{"compound": "trigonal Sn2Ir2Cd", "space_group": "P-3m1", "system": "+3% equibiaxial strain in (0001)", "method": "GGA-PBEsol", "softest optical mode frequency at q = 0 (negative if unstable) [1/cm]": 71.69}
{"compound": "trigonal PtHf3S3Se5", "space_group": "P3m1", "system": "(0001) plane strained biaxially by +2%, remaining dimensions unchanged", "method": "r2SCAN+rVV10", "softest optical mode frequency at q = 0 (negative if unstable) [1/cm]": 14.73}
{"compound": "1T-HfSe2", "space_group": "P-3m1", "system": "+1.5% shear strain between [1-100] and [0001]", "method": "optB86b-vdW", "softest optical mode frequency at q = 0 (negative if unstable) [1/cm]": 91.46}
{"compound": "monoclinic SiO2", "space_group": "P2_1", "system": "at a pressure of 8 GPa", "method": "r²SCAN", "softest optical mode frequency at q = 0 (negative if unstable) [1/cm]": 55.91, "average high-frequency dielectric constant": 2.419, "long-wavelength index of refraction (isotropic average)": 1.555, "lab value": "SiO2 (amorphous) at ambient pressure: electronic permittivity 2.15 (high-frequency dielectric constant), refractive index 1.46 (infrared)"}